compound, space group, method, heat of formation [eV per atom]
Rb₃Mo₁₀N₁₅, #38, DFT (r2SCAN), -0.52
Hg₃Al₆Ge₂SiAs₁₂, #23, r2SCAN+rVV10, -0.30